At the rev-vdW-DF2//r²SCAN+rVV10 level, the reaction Si* + F* + CH3SH(g) → Si(SCH3)* + HF(g) at a top Si atom (originally bonded to 3 N and 1 F) on (0001) face of beta-Si<sub>3</sub>N<sub>4</sub> bearing 6.0 fluorine atoms and 6.0 NH per square nanometer (1.50 nm^2 surface supercell) (remark: not checked against measurements) shows a ΔE of ligand uptake of 0.85 eV.
According to r²SCAN-D4/SMD//B3LYP-D4, the aqueous cleavage of the Si-O bond of Si(OSiH3)F2-OSiH3 (a cluster model of SiO2) by OH⁻ (1 further explicit water, etchant at 1 mol/L, associative path) (remark: this method missed its lab check; the change with temperature is unreliable; with so few waters the barrier may be far off) has a log₁₀(k<sub>TST</sub>/s⁻¹) per bond (80 °C, [etchant] = 1 M) of 4.0.